First-principles data

At the ωB97M-V/SMD//B3LYP-D4 level, the aqueous-phase reaction of HF plus HCl with the low-k SiCOH model cluster Si(OSiH$_{3}$)$_{2}$(CH$_{3}$)–OSiH$_{3}$ that breaks the Si–O bond (microsolvated by 3 additional H2O, c(preassociated etchant) = 1 mol/L, associative path) (remark: this method missed its lab check; the change with temperature is unreliable) shows a Gibbs energy barrier at 80 °C (largest rise from the reactants or any minimum reached first) of 86.1 kJ/mol and a log10 of the Eyring rate per bond in s⁻¹ (80 °C, 1 mol/L of preassociated etchant) of 0.1.
According to ωB97M-V/SMD//B3LYP-D4, the Si–N bond-breaking reaction between OH⁻ and a cluster mimicking silicon nitride (Si(NH$_{2}$)$_{2}$(OH)-NHSiH$_{3}$) under aqueous conditions (no further explicit waters, etchant at 1 mol/L, associative path) (remark: this method missed its lab check; the change with temperature is unreliable; with so few waters the separated reactants lie too high, so the etchant seems too reactive; ωB97M-V's Si-N barriers are far below those from measured etch rates) has a Gibbs energy barrier at 80 °C (largest rise from the reactants or any minimum reached first) of 71.3 kJ/mol and a log10 of the Eyring rate per bond in s⁻¹ (80 °C, 1 mol/L of etchant) of 2.3.
At the ωB97M-V/SMD//B3LYP-D4 level, the breaking of the silicon–germanium bond of SiH$_{2}$(GeH$_{3}$)-GeH$_{3}$, a cluster mimicking SiGe, by the F⁻ anion with the NH$_{4}$⁺ cation in water (with 3 extra waters treated explicitly, 1 mol L⁻¹ preassembled etchant, direct pathway involving no adduct) (remark: this method missed its lab check; the change with temperature is unreliable; rough, as its top isn't a saddle; a lower path may exist; ωB97M-V's barriers for Ge and SiGe are far above those from measured etch rates) shows a Gibbs energy barrier at 80 °C (largest rise from the reactants or any minimum reached first) of 98.0 kJ/mol and a log10 of the Eyring rate per bond in s⁻¹ (80 °C, 1 mol/L of preassociated etchant) of -1.6.
At the ωB97M-V/SMD//B3LYP-D4 level, the aqueous cleavage of the Ge-O bond of GeH2(GeH3)-OH (a cluster model of germanium) by HF2⁻ (extra explicit waters: 3, etchant: 1 M, mechanism: associative) (remark: this method missed its lab check; the change with temperature is unreliable; rough, as its top isn't a saddle) shows a Gibbs energy barrier at 80 °C (largest rise from the reactants or any minimum reached first) of 63.9 kJ/mol and a log10 of the Eyring rate per bond in s⁻¹ (80 °C, 1 mol/L of etchant) of 3.4.
According to ωB97M-V/SMD//B3LYP-D4, the aqueous oxidation of the Ge-H bond of Ge(GeH3)2F-H (a cluster model of germanium) by H2O2 (3 further explicit waters, etchant at 1 mol/L, multistep oxidation) (remark: this method missed its lab check; the change with temperature is unreliable; probably too high, as this functional overestimates saddles with a long O-O bond; ωB97M-V's barriers for Ge and SiGe are far above those from measured etch rates) has a Gibbs energy barrier at 80 °C (largest rise from the reactants or any minimum reached first) of 154.7 kJ/mol and a log10 of the Eyring rate per bond in s⁻¹ (80 °C, 1 mol/L of etchant) of -10.0.
According to ωB97M-V/SMD//B3LYP-D4, the Si-N cleavage reaction in the SiN_x wet etch by aqueous HF (model cluster Si(NH$_{2}$)$_{2}$(OH)-NHSiH$_{3}$) (extra explicit waters: 3, etchant: 1 M, mechanism: associative) (remark: this method missed its lab check; the change with temperature is unreliable; probably overstates the barrier, as another protonated group would leave first; ωB97M-V's Si-N barriers are far below those from measured etch rates) has a Gibbs energy barrier at 80 °C (largest rise from the reactants or any minimum reached first) of 54.0 kJ/mol and a log10 of the Eyring rate per bond in s⁻¹ (80 °C, 1 mol/L of etchant) of 4.9.
According to ωB97M-V/SMD//B3LYP-D4, the aqueous cleavage of the Si-O bond of Si(OSi(OH)3)2F-OSi(OH)3 (a cluster model of SiO2) by H3PO4 (extra explicit waters: 3, etchant: 1 M, mechanism: associative) (remark: this method missed its lab check; the change with temperature is unreliable) has a Gibbs energy barrier at 80 °C (largest rise from the reactants or any minimum reached first) of 86.9 kJ/mol, a log10 of the Eyring rate per bond in s⁻¹ (80 °C, 1 mol/L of etchant) of 0.0, a Gibbs energy barrier at 160 °C (largest rise from the reactants or any minimum reached first) of 107.5 kJ/mol and a log10 of the Eyring rate per bond in s⁻¹ (160 °C, 1 mol/L of etchant) of 0.0.
At the ωB97M-V/SMD//B3LYP-D4 level, Si–C bond cleavage by aqueous HF$_{2}$⁻ in the low-k organosilicate cluster model Si(OSiH$_{3}$)(OH)$_{2}$-CH$_{3}$ (extra explicit waters: 3, etchant: 1 M, mechanism: associative) (remark: this method missed its lab check; the change with temperature is unreliable) shows a Gibbs energy barrier at 80 °C (largest rise from the reactants or any minimum reached first) of 163.5 kJ/mol and a log10 of the Eyring rate per bond in s⁻¹ (80 °C, 1 mol/L of etchant) of -11.3.
At the ωB97M-V/SMD//B3LYP-D4 level, aqueous-phase scission of the scandium–nitrogen bond in Sc(OH)$_{2}$(H$_{2}$O)-NHSc(OH)$_{2}$(H$_{2}$O) (a molecular model for ScN) by the OH⁻ ion (3 more waters included explicitly, 1 mol dm⁻³ etchant, proceeds by hydrolysis) (remark: this method missed its lab check; the change with temperature is unreliable; the metal has fewer neighbors than in many solids, so may react far more easily than its film; the metal may hold too few waters; ωB97M-V's barriers on metals are below measured ones; forms with a further bridge, which can be much lower, were left out) shows a Gibbs energy barrier at 80 °C (largest rise from the reactants or any minimum reached first) of 45.0 kJ/mol and a log10 of the Eyring rate per bond in s⁻¹ (80 °C, 1 mol/L of etchant) of 6.2.
At the ωB97M-V/SMD//B3LYP-D4 level, the aqueous cleavage of the Si-O bond of C8H24O4Si4 (SMILES C[Si]1(C)O[Si](C)(C)O[Si:1](C)(C)[O:2][Si](C)(C)O1, between its mapped atoms) by OH⁻ (extra explicit waters: 3, etchant: 1 M, mechanism: associative) (remark: this method missed its lab check; the change with temperature is unreliable) shows a Gibbs energy barrier at 80 °C (largest rise from the reactants or any minimum reached first) of 94.9 kJ/mol and a log10 of the Eyring rate per bond in s⁻¹ (80 °C, 1 mol/L of etchant) of -1.2.
According to ωB97M-V/SMD//B3LYP-D4, Si-Si bond oxidation by peracetic acid in water (Si cluster model Si(OH)F$_{2}$-SiH$_{3}$) (3 extra explicit H2O, [etchant] = 1 M, multistep oxidation pathway) (remark: this method missed its lab check; the change with temperature is unreliable) has a Gibbs energy barrier at 80 °C (largest rise from the reactants or any minimum reached first) of 65.9 kJ/mol and a log10 of the Eyring rate per bond in s⁻¹ (80 °C, 1 mol/L of etchant) of 3.1.
According to ωB97M-V/SMD//B3LYP-D4, F⁻ attack on a Si(NH$_{2}$)$_{3}$-NHSi(CH$_{3}$)$_{3}$ cluster representing SiCN with Si–N bond rupture in aqueous medium (extra explicit waters: 3, etchant: 1 M, mechanism: associative) (remark: this method missed its lab check; the change with temperature is unreliable; ωB97M-V's Si-N barriers are far below those from measured etch rates) has a Gibbs energy barrier at 80 °C (largest rise from the reactants or any minimum reached first) of 94.0 kJ/mol and a log10 of the Eyring rate per bond in s⁻¹ (80 °C, 1 mol/L of etchant) of -1.0.
At the ωB97M-V/SMD//B3LYP-D4 level, aqueous-phase scission of the silicon–germanium bond in Si(GeH$_{3}$)(OH)$_{2}$-GeH$_{3}$ (a molecular model for SiGe) by the HF$_{2}$⁻ ion (no further explicit waters, etchant at 1 mol/L, associative path) (remark: this method missed its lab check; the change with temperature is unreliable; with so few waters the separated reactants lie too high, so the etchant seems too reactive; ωB97M-V's barriers for Ge and SiGe are far above those from measured etch rates) shows a Gibbs energy barrier at 80 °C (largest rise from the reactants or any minimum reached first) of 39.3 kJ/mol and a log10 of the Eyring rate per bond in s⁻¹ (80 °C, 1 mol/L of etchant) of 7.1.
At the ωB97M-V/SMD//B3LYP-D4 level, Si–Si bond oxidation in Si(SiH$_{3}$)$_{2}$(OH)-SiH$_{3}$ (Si cluster model) by aqueous ClO⁻ (3 extra explicit H2O, [etchant] = 1 M, multistep oxidation pathway) (remark: this method missed its lab check; the change with temperature is unreliable) shows a Gibbs energy barrier at 80 °C (largest rise from the reactants or any minimum reached first) of 56.5 kJ/mol and a log10 of the Eyring rate per bond in s⁻¹ (80 °C, 1 mol/L of etchant) of 4.5.
At the ωB97M-V/SMD//B3LYP-D4 level, the NH$_{3}$-aided aqueous reaction of water with the Ta$_{2}$O$_{5}$ model cluster TaO(OH)$_{2}$-OTaO(OH)$_{2}$ that breaks the Ta–O bond (3 more waters included explicitly, 1 mol dm⁻³ etchant, proceeds by hydrolysis) (remark: this method missed its lab check; the change with temperature is unreliable; rough, as its top isn't a saddle; the metal has fewer neighbors than in many solids, so may react far more easily than its film; the metal may hold too few waters; ωB97M-V's barriers on metals are below measured ones; forms with a further bridge, which can be much lower, were left out) shows a Gibbs energy barrier at 80 °C (largest rise from the reactants or any minimum reached first) of 65.7 kJ/mol and a log10 of the Eyring rate per bond in s⁻¹ (80 °C, 1 mol/L of etchant) of 3.2.
At the ωB97M-V/SMD//B3LYP-D4 level, Sc–O bond cleavage in ScF$_{2}$(H$_{2}$O)-OSc(OH)$_{2}$(H$_{2}$O) (a cluster model of Sc$_{2}$O$_{3}$) by HF together with H$_{3}$O⁺ in aqueous solution (route starting with metal binding of the new group, in 1 M pre-associated etchant with 3 extra explicit solvent waters) (remark: this method missed its lab check; the change with temperature is unreliable; the metal has fewer neighbors than in many solids, so may react far more easily than its film; the metal may hold too few waters; ωB97M-V's barriers on metals are below measured ones; forms with a further bridge, which can be much lower, were left out) shows a Gibbs energy barrier at 80 °C (largest rise from the reactants or any minimum reached first) of 51.6 kJ/mol and a log10 of the Eyring rate per bond in s⁻¹ (80 °C, 1 mol/L of preassociated etchant) of 5.2.
At the ωB97M-V/SMD//B3LYP-D4 level, the aqueous cleavage of the Si-N bond of Si(CH3)(NH2)2-NHSiH3 (a cluster model of SiCN) by HF with H3O⁺ (3 further explicit waters, etchant at 1 mol/L, its parts already together, associative path) (remark: this method missed its lab check; the change with temperature is unreliable; probably overstates the barrier, as another protonated group would leave first; another path, with a much lower barrier, may be taken instead; ωB97M-V's Si-N barriers are far below those from measured etch rates) shows a Gibbs energy barrier at 80 °C (largest rise from the reactants or any minimum reached first) of 53.7 kJ/mol and a log10 of the Eyring rate per bond in s⁻¹ (80 °C, 1 mol/L of preassociated etchant) of 4.9.
According to ωB97M-V/SMD//B3LYP-D4, Si–C bond cleavage by aqueous OH⁻ in the low-k organosilicate cluster model Si(OH)$_{3}$-CH$_{3}$ (extra explicit waters: 3, etchant: 1 M, mechanism: associative) (remark: this method missed its lab check; the change with temperature is unreliable) has a Gibbs energy barrier at 80 °C (largest rise from the reactants or any minimum reached first) of 134.5 kJ/mol and a log10 of the Eyring rate per bond in s⁻¹ (80 °C, 1 mol/L of etchant) of -7.0.
At the ωB97M-V/SMD//B3LYP-D4 level, the aqueous cleavage of the Al-O bond of Al(OH)2(H2O)-OSi(OH)3 (a cluster model of a silicate of Al) by HF2⁻ with NH4⁺ (route starting with metal binding of the new group, in 1 M pre-associated etchant with 3 extra explicit solvent waters) (remark: this method missed its lab check; the change with temperature is unreliable; the metal has fewer neighbors than in many solids, so may react far more easily than its film; the metal may hold too few waters; ωB97M-V's barriers on metals are below measured ones; forms with a further bridge, which can be much lower, were left out) shows a Gibbs energy barrier at 80 °C (largest rise from the reactants or any minimum reached first) of 59.5 kJ/mol and a log10 of the Eyring rate per bond in s⁻¹ (80 °C, 1 mol/L of preassociated etchant) of 4.1.
According to ωB97M-V/SMD//B3LYP-D4, the aqueous cleavage of the Si-N bond of Si(NH2)2(OH)-NH2 (a cluster model of silicon nitride) by HF (3 further explicit waters, etchant at 1 mol/L, associative path) (remark: this method missed its lab check; the change with temperature is unreliable; ωB97M-V's Si-N barriers are far below those from measured etch rates) has a Gibbs energy barrier at 80 °C (largest rise from the reactants or any minimum reached first) of 19.3 kJ/mol and a log10 of the Eyring rate per bond in s⁻¹ (80 °C, 1 mol/L of etchant) of 10.0.
According to ωB97M-V/SMD//B3LYP-D4, the wet-etch step in which HF in water breaks the Si-C bond of the SiC or SiCO model cluster SiF$_{3}$-CH$_{2}$SiH$_{3}$ (extra explicit waters: 3, etchant: 1 M, mechanism: associative) (remark: this method missed its lab check; the change with temperature is unreliable) has a Gibbs energy barrier at 80 °C (largest rise from the reactants or any minimum reached first) of 151.0 kJ/mol and a log10 of the Eyring rate per bond in s⁻¹ (80 °C, 1 mol/L of etchant) of -9.5.
At the ωB97M-V/SMD//B3LYP-D4 level, aqueous-phase acidic hydrolysis of the silicon–nitrogen bond by H$_{3}$O⁺ in silicon nitride modeled as the Si(OH)$_{3}$-NH$_{2}$ cluster (extra explicit waters: 4, etchant: 1 M, mechanism: associative) (remark: this method missed its lab check; the change with temperature is unreliable; ωB97M-V's Si-N barriers are far below those from measured etch rates) shows a Gibbs energy barrier at 80 °C (largest rise from the reactants or any minimum reached first) of 28.8 kJ/mol, a log10 of the Eyring rate per bond in s⁻¹ (80 °C, 1 mol/L of etchant) of 8.6, a Gibbs energy barrier at 160 °C (largest rise from the reactants or any minimum reached first) of 32.4 kJ/mol and a log10 of the Eyring rate per bond in s⁻¹ (160 °C, 1 mol/L of etchant) of 9.0.
At the ωB97M-V/SMD//B3LYP-D4 level, the aqueous cleavage of the Si-F bond of Si(OSiH3)3-F (a cluster model of fluorinated SiO2) by acid hydrolysis with H3O⁺ (extra explicit waters: 3, etchant: 1 M, mechanism: associative) (remark: this method missed its lab check; the change with temperature is unreliable; probably too high, as the hydronium must stay beside the bond) shows a Gibbs energy barrier at 80 °C (largest rise from the reactants or any minimum reached first) of 120.8 kJ/mol, a log10 of the Eyring rate per bond in s⁻¹ (80 °C, 1 mol/L of etchant) of -5.0, a Gibbs energy barrier at 160 °C (largest rise from the reactants or any minimum reached first) of 138.2 kJ/mol and a log10 of the Eyring rate per bond in s⁻¹ (160 °C, 1 mol/L of etchant) of -3.7.
At the ωB97M-V/SMD//B3LYP-D4 level, the splitting of the silicon model compound Si(OH)$_{3}$-SiH$_{3}$ at the Si-Si bond by the F⁻ anion in water (1 further explicit water, etchant at 1 mol/L, associative path) (remark: this method missed its lab check; the change with temperature is unreliable; with so few waters the separated reactants lie too high, so the etchant seems too reactive) shows a Gibbs energy barrier at 80 °C (largest rise from the reactants or any minimum reached first) of 16.4 kJ/mol and a log10 of the Eyring rate per bond in s⁻¹ (80 °C, 1 mol/L of etchant) of 10.4.
According to ωB97M-V/SMD//B3LYP-D4, the aqueous cleavage of the Si-O bond of Si(OH)-O at a bridgehead of the cage Si(OSiH2O)3SiH (a cluster model of SiO2) by H3PO4 (extra explicit waters: 3, etchant: 1 M, mechanism: associative) (remark: this method missed its lab check; the change with temperature is unreliable) has a Gibbs energy barrier at 80 °C (largest rise from the reactants or any minimum reached first) of 85.8 kJ/mol, a log10 of the Eyring rate per bond in s⁻¹ (80 °C, 1 mol/L of etchant) of 0.2, a Gibbs energy barrier at 160 °C (largest rise from the reactants or any minimum reached first) of 105.0 kJ/mol and a log10 of the Eyring rate per bond in s⁻¹ (160 °C, 1 mol/L of etchant) of 0.3.
At the ωB97M-V/SMD//B3LYP-D4 level, the reaction of HF with Sn(OH)$_{3}$–OSn(OH)$_{3}$ (model compound for SnO$_{2}$) that cleaves the Sn–O linkage in aqueous solution (no further explicit waters, etchant at 1 mol/L, a path on which the metal first binds the new group) (remark: this method missed its lab check; the change with temperature is unreliable; the metal has fewer neighbors than in many solids, so may react far more easily than its film; the metal may hold too few waters; ωB97M-V's barriers on metals are below measured ones; forms with a further bridge, which can be much lower, were left out) shows a Gibbs energy barrier at 80 °C (largest rise from the reactants or any minimum reached first) of 66.8 kJ/mol and a log10 of the Eyring rate per bond in s⁻¹ (80 °C, 1 mol/L of etchant) of 3.0.
At the ωB97M-V/SMD//B3LYP-D4 level, the splitting of the silicon model compound SiH$_{2}$(OH)-SiF$_{3}$ at the Si-Si bond by the F⁻ anion in water (extra explicit waters: 3, etchant: 1 M, mechanism: associative) (remark: this method missed its lab check; the change with temperature is unreliable) shows a Gibbs energy barrier at 80 °C (largest rise from the reactants or any minimum reached first) of 36.0 kJ/mol and a log10 of the Eyring rate per bond in s⁻¹ (80 °C, 1 mol/L of etchant) of 7.5.
At the ωB97M-V/SMD//B3LYP-D4 level, the aqueous cleavage of the Si-O bond of Si(OSi(OH)3)2F-OSi(OH)3 (a cluster model of SiO2) by acid hydrolysis with H3O⁺ (3 further explicit waters, etchant at 1 mol/L, associative path) (remark: this method missed its lab check; the change with temperature is unreliable; probably too high, as the hydronium must stay beside the bond) shows a Gibbs energy barrier at 80 °C (largest rise from the reactants or any minimum reached first) of 105.7 kJ/mol, a log10 of the Eyring rate per bond in s⁻¹ (80 °C, 1 mol/L of etchant) of -2.8, a Gibbs energy barrier at 160 °C (largest rise from the reactants or any minimum reached first) of 123.3 kJ/mol and a log10 of the Eyring rate per bond in s⁻¹ (160 °C, 1 mol/L of etchant) of -1.9.
At the ωB97M-V/SMD//B3LYP-D4 level, Si–Cl bond scission via acid hydrolysis with H$_{3}$O⁺(aq) in the post-halogen-etch silicon model cluster SiH(SiH$_{3}$)$_{2}$–Cl (adduct-free direct pathway, 1 M etchant, 3 added explicit waters) (remark: this method missed its lab check; the change with temperature is unreliable; probably too high, as the hydronium must stay beside the bond) shows a Gibbs energy barrier at 80 °C (largest rise from the reactants or any minimum reached first) of 110.5 kJ/mol, a log10 of the Eyring rate per bond in s⁻¹ (80 °C, 1 mol/L of etchant) of -3.5, a Gibbs energy barrier at 160 °C (largest rise from the reactants or any minimum reached first) of 126.6 kJ/mol and a log10 of the Eyring rate per bond in s⁻¹ (160 °C, 1 mol/L of etchant) of -2.3.
According to ωB97M-V/SMD//B3LYP-D4, the Si–N bond-breaking reaction between HF$_{2}$⁻ and a cluster mimicking silicon nitride (Si(OH)F$_{2}$-NHSiH$_{3}$) under aqueous conditions (extra explicit waters: 3, etchant: 1 M, mechanism: associative) (remark: this method missed its lab check; the change with temperature is unreliable; ωB97M-V's Si-N barriers are far below those from measured etch rates) has a Gibbs energy barrier at 80 °C (largest rise from the reactants or any minimum reached first) of 30.5 kJ/mol and a log10 of the Eyring rate per bond in s⁻¹ (80 °C, 1 mol/L of etchant) of 8.4.
At the ωB97M-V/SMD//B3LYP-D4 level, Al–N bond cleavage in [Al(OH)$_{3}$–NH$_{2}$]⁻ (a cluster model of AlN in alkaline solution) by aqueous HF$_{2}$⁻ (3 extra explicit H2O, [etchant] = 1 M, incoming ligand coordinates to the metal first) (remark: this method missed its lab check; the change with temperature is unreliable; continuum solvation is poor at so high a charge; the metal has fewer neighbors than in many solids, so may react far more easily than its film; the metal may hold too few waters; ωB97M-V's barriers on metals are below measured ones) shows a Gibbs energy barrier at 80 °C (largest rise from the reactants or any minimum reached first) of 13.1 kJ/mol and a log10 of the Eyring rate per bond in s⁻¹ (80 °C, 1 mol/L of etchant) of 10.9.
According to ωB97M-V/SMD//B3LYP-D4, the splitting of the Ge–H bond in GeH(GeH$_{3}$)$_{2}$–H (a cluster mimicking Ge) by molecular water under aqueous conditions (no further explicit waters, etchant at 1 mol/L, direct path with no adduct) (remark: this method missed its lab check; the change with temperature is unreliable; ωB97M-V's barriers for Ge and SiGe are far above those from measured etch rates) has a Gibbs energy barrier at 80 °C (largest rise from the reactants or any minimum reached first) of 217.4 kJ/mol, a log10 of the Eyring rate per bond in s⁻¹ (80 °C, in pure water) of -19.3, a Gibbs energy barrier at 160 °C (largest rise from the reactants or any minimum reached first) of 224.5 kJ/mol and a log10 of the Eyring rate per bond in s⁻¹ (160 °C, in pure water) of -14.1.